| Compound | Space group | Case | Functional | Remark | Result |
|---|---|---|---|---|---|
| electron-induced dipolar dissociation (DD) of an isolated V(NH<sub>2</sub>) molecule into V⁺ and [NH<sub>2</sub>]⁻ | - | - | ωB97M-V//ωB97X-D3(BJ) | not checked against measurements | reaction threshold energy from thermochemistry at 0 K 9.28 eV |
| gas-phase dissociative ionization e⁻ + YCl2(OEt) → YCl(OEt)⁺ + Cl + 2 e⁻ | - | - | CCSD(T)//ωB97X-D3(BJ) | not checked against measurements | reaction threshold energy from thermochemistry at 0 K 11.26 eV |
| pyridine adsorbed on hydroxylated rutile SnO2(110), with 4.7 terminal OH and 4.7 bridging OH per nm² | - | coverage 0.78 per nm², intact | r²SCAN+rVV10 | - | Bader charge on the adsorbate (net, positive for electron loss) 0.07 e; adsorbate-induced shift of the vacuum level -0.37 eV |
| aqueous [Ce(OH)4(H2O)2] | - | distorted octahedral, singlet | ωB97M-V/SMD//B3LYP-D4 with no outer waters | - | lowest Ce–OH Wiberg bond index 0.96; Ce–OH Wiberg bond order (highest value) 1.00; Wiberg bond index (WBI) of the Ce–water bond 0.28 |
| a-Si<sub>3</sub>N<sub>4</sub> with 4.3 NH<sub>2</sub>/nm² and 4.3 NH/nm² | - | Ge2H6 adsorbed, 1.16 nm² slab cell, gas phase at 10 Pa | transition-state theory on r²SCAN+rVV10 | not checked against measurements; one patch of a glass that a learned potential made; the slab has a lower form | log10 of the equilibrium fractional coverage of the molecular (non-dissociated) precursor state at 250 °C, ignoring its reactions -8.0 |
| MoH2Cp2 adsorbed on Mo(110) | - | - | rev-vdW-DF2 | some starts fell apart, so it may be short-lived | shortest Mo-Mo bond length at the adsorbate/surface interface 2.92 Å; nearest-neighbour C_ads–Mo_surf distance 2.22 Å; nearest-neighbour H_ads–Mo_surf distance 1.91 Å; intra-adsorbate C–H bond length 1.15 Å; maximum C-C bond length within the adsorbate 1.49 Å; length of the longest Mo-C bond within the adsorbed species 2.48 Å |
| fragmentation of a free TiCl molecule into the Ti⁻ anion and atomic chlorine upon electron capture | - | - | PBE0-D3(BJ)//ωB97X-D3(BJ) | not checked against measurements | reaction threshold energy from thermochemistry at 0 K 4.32 eV |
| Ge(100) slab with HBr uptake of 1.6 molecules per square nanometre, built from the bare p(2×2) surface with buckled dimers | - | removal of one surface atom as GeBr2(g), cell area 1.28 nm² | r²SCAN+rVV10 | not checked against measurements; an upper bound | ΔE<sub>removal</sub> at the most favorable site found, with any ligands drawn from the surface 4.01 eV |
| In-Ga-Zn oxide (amorphous, 3:1:1 metal atomic ratio) | - | Ga atom (neighbours O at 1.81, 1.85, 1.87 and 1.95 Å; nearest metal In at 2.96 Å), no defects, quench #4 | r2SCAN | not checked against measurements; a learned potential made the glass | ΔE<sub>B</sub>(Ga 1s, initial state) with respect to the pristine-film Ga average 0.52 eV |
| (Lu, Nb)-codoped t-HfO<sub>2</sub> (P42/nmc) with dopants on 6.25% and 6.25% of cation sites, respectively | - | zero pressure, one Hf<sub>28</sub>Lu<sub>2</sub>Nb<sub>2</sub>O<sub>64</sub> SQS | r²SCAN+rVV10 | - | average effective coordination number of O 3.2; average bond length of O 2.126 Å |
| gaseous SnHMe2 | - | name: hydridodimethyltin | ωB97X-D3(BJ) | - | centre-to-ligand Sn–H distance 1.725 Å; centre-to-ligand Sn–C distance 2.151 Å; angle C-Sn-C 108 °; ∠C–Sn–H 108 ° |
| interfacial Ti in the Ir(111)/Si<sub>3</sub>N<sub>4</sub>(0001) coincidence interface (beta polymorph of Si<sub>3</sub>N<sub>4</sub>) | - | A = 1.60 nm² per solute, coincidence lattice of 25:3 surface meshes, azimuthal rotation 30°, Si<sub>3</sub>N<sub>4</sub> strained by 3.2% and 3.2% | RPBE | the same calculation in r2SCAN missed its lab check; an idealized interface, with no sites tried inside the Si3N4; includes a transfer of charge that parted faces wouldn't have | Rice-Wang change in cleavage work per impurity atom (negative when embrittling), impurity left on the Si<sub>3</sub>N<sub>4</sub> side of the cleaved interface 2.40 eV |
| gas-phase dissociative electron attachment e⁻ + MoO2Cl2(NHMe2) → MoOCl2(NHMe2) + O⁻ | - | - | PBE0-D3(BJ)//ωB97X-D3(BJ) | not checked against measurements; a ground state's spin is unsure | reaction threshold energy from thermochemistry at 0 K 4.04 eV |
| vacancy-compensated Gd-doped Pca2₁ Hf<sub>0.5</sub>Zr<sub>0.5</sub>O<sub>2</sub>, Gd on 12.5% of cation sites and vacancies on 3.12% of O sites | - | (111) thin film under 0% biaxial strain, one quasirandom Hf<sub>14</sub>Zr<sub>14</sub>Gd<sub>4</sub>O<sub>62</sub> supercell | r²SCAN+rVV10 | - | average effective coordination number of Gd 6.8; average bond length of Gd 2.321 Å; average effective coordination number of Hf 6.5; average bond length of Hf 2.123 Å; average effective coordination number of Zr 6.6; average bond length of Zr 2.145 Å |
| ytterbium-doped wurtzite GaN (8.33% of cation sites) | - | zero pressure, one Ga<sub>44</sub>Yb<sub>4</sub>N<sub>48</sub> SQS | r²SCAN+rVV10 | this method missed its lab check | electronic dielectric constant in the basal plane 5.53; out-of-plane optical dielectric constant (parallel to c) 5.69 |
| clean Ru(0001) | - | ordered monolayer of the thiol C10H5F17S (R-SH → RS* + ½ H2, R = 1H,1H,2H,2H-perfluorodecyl), 2.65 × 10¹⁴ molecules/cm², 1 per cell | r²SCAN+rVV10 on rev-vdW-DF2 geometries | this kind of calculation missed its lab check; such changes were mostly too negative | work function shift relative to the uncoated surface -1.02 eV |
| SiCl<sub>3</sub>CH<sub>3</sub>(ads) → SiCl<sub>2</sub>CH<sub>3</sub>(ads) + Cl(ads) on TiSi(210) (Si termination, b < c < a setting) | - | - | rev-vdW-DF2 | not checked against measurements | reaction energy for separately adsorbed reactants and products -1.42 eV |
| gas-phase DEA reaction IrH(CO) + e⁻ → Ir(CO) + H⁻ | - | - | B2GP-PLYP-D3(BJ)//ωB97X-D3(BJ) | not checked against measurements; includes a large, rough spin-orbit shift | reaction threshold energy from thermochemistry at 0 K 2.20 eV |
| In-Ga-Zn oxide (amorphous, 2:1:1 metal atomic ratio) | - | O atom (bonded to 1 In and 3 Ga; 3.71 Å from the defect) at interstitial H (charge +1; as a hydroxyl; nearest metals Ga at 2.3 Å, In at 2.4 Å, Ga at 2.5 Å, Ga at 2.8 Å and In at 3.0 Å) | r2SCAN | such values missed their lab check; a learned potential made the glass | ¹⁷O C_Q 2.28 MHz; asymmetry parameter of the nuclear quadrupole interaction 0.74 |
| Al (aluminium) | Fm-3m | step running along the [010] direction on the (100) facet, non-reconstructed (301) vicinal slab, 1 ML step height, 6.0 Å terrace width | LDA on rescaled PBEsol geometries | rough, as it depends on the slab's thickness; such dipoles came out smaller than the few measured ones | step-edge dipole p<sub>step</sub> per unit cell along the step (positive if the work function drops) 0.043 D |
| Al_Rh at the Σ5 (310)[001] STGB of CsCl-type RhAl | - | substituting on the most open Rh site, one antisite atom per 0.84 nm² | r2SCAN | not checked against measurements | segregation energy relative to a substitutional site in bulk RhAl (negative = favorable segregation) -1.38 eV |
| EtI adsorbed on hydroxylated monoclinic ZrO2(-111), with 4.5 bridging OH per nm² | - | associative (non-dissociative) adsorption at 0.75 nm⁻² | rev-vdW-DF2//r²SCAN+rVV10 | not checked against measurements | E<sub>ads</sub> (negative for stable adsorption) -0.63 eV |
| rearranged form of α-cristobalite SiO2(101) with NH2 | - | recoil ejection of O from the surface, PKA: O with 2 O–Si bonds to the surface, depth from topmost atom: 2.29 Å, direction: outward normal, cell: 1.63 nm², temperature: 0 K | r²SCAN molecular dynamics | not checked against measurements; from the kinematics of one elastic head-on hit from behind, so not a sputtering threshold | minimum He ion energy needed to transfer the threshold recoil energy 18.3 eV; minimum Ne ion energy needed to transfer the threshold recoil energy 11.9 eV; minimum Ar ion energy needed to transfer the threshold recoil energy 14.4 eV; minimum Kr ion energy needed to transfer the threshold recoil energy 21.8 eV; minimum Xe ion energy needed to transfer the threshold recoil energy 30.3 eV; knock-on threshold (incident electron energy) 79.4 keV |
| an isolated pair of neutral Ni and Pt atoms | - | lowest electronic state found, spin-unrestricted | scalar-relativistic ωB97M-V | unlike r2SCAN's | net number of unpaired electrons at 1.1 Å 0.00; net number of unpaired electrons at 1.2 Å 0.00; net number of unpaired electrons at 1.3 Å 0.00 |